First-principles data

rhombohedral NiMnTe2(11-20) surface (space group R-3m, no. 166), 3.8 Å film | SevenNet-l3i5 (machine-learned potential) | γ_surf: 0.38 J/m²
t-zirconia(1 0 0) surface, 3.6 Å film | MACE-MPA-0+D3(BJ) (machine-learned potential) | γ_surf: 1.16 J/m²; vs observed: ZrO2 (tetragonal, P42/nmc): mean surface energy = 0.9 J/m² (nanostructure, surface enthalpy, nanocrystalline samples, area from XRD crystallite size, oxide melt solution calorimetry)
Ga2CO (space group R3m), (11-20) surface, 4.9 Å film | DFT (PBE) (remark: doubtful: it includes the strain energy of another functional's geometry) | γ_surf: 1.25 J/m²
Tl3Br2I (space group P-6m2), (11-20) surface, 9.1 Å film | WC (remark: doubtful: it includes the strain energy of another functional's geometry) | γ_surf: 0.12 J/m²
monoclinic Al5In(0 1 0) surface (space group C2/m, no. 12), 18.2 Å film | MACE-MPA-0 (machine-learned potential) | γ_surf: 0.87 J/m²
GaN (gallium nitride), (10-10) surface plane, 8.4 Å film | DFT (PBE) | γ_surf: 1.53 J/m²
hexagonal ordered Hg0.5Zn0.5S(10-10) surface (space group P63mc, no. 186), 3.4 Å film | r2SCAN+SOC (remark: doubtful: it includes the strain energy of another functional's geometry) | γ_surf: 0.25 J/m²
D019 SnTi3(0001) surface (space group P63/mmc, no. 194), 4.7 Å film | SevenNet-l3i5 (machine-learned potential) | γ_surf: 1.02 J/m²
tetragonal NaC (sodium carbide) (space group I41/acd, no. 142), (1 1 0) surface plane, 9.5 Å film | AM05 (remark: doubtful: it includes the strain energy of another functional's geometry) | γ_surf: 0.46 J/m²
rhombohedral ordered Mg0.5Zn0.5O(11-20) surface (space group R-3m, no. 166), 7.5 Å film | MACE-MPA-0 (machine-learned potential) | γ_surf: 1.72 J/m²
rhombohedral ordered Cd0.5Hg0.5S(11-20) surface (space group R3m, no. 160), 6.2 Å film | PET-MAD-S 1.6 (machine-learned potential) | γ_surf: 0.39 J/m²
orthorhombic MoW5(0 1 0) surface (space group Cmmm, no. 65), 8.9 Å film | optB88-vdW (remark: doubtful: it includes the strain energy of another functional's geometry) | γ_surf: 3.35 J/m²
orthorhombic SrZnO2 (strontium zinc oxide) (space group Pnma, no. 62), (0 0 1) surface plane, 11.3 Å film | PET-OMat-S+D3(BJ) (machine-learned potential) | γ_surf: 1.22 J/m²
Sc2O3 (space group R-3c), (10-11) surface, 4.4 Å film | DFT (PBEsol) | γ_surf: 1.45 J/m²
tetragonal FeRuTaSc(1 1 0) surface (space group P4mm, no. 99), 6.6 Å film | SevenNet-l3i5 (machine-learned potential) | γ_surf: 1.70 J/m²
rhombohedral Mg2AsCl(11-20) surface (space group R3m, no. 160), 6.5 Å film | DFT (PBEsol) | γ_surf: 0.25 J/m²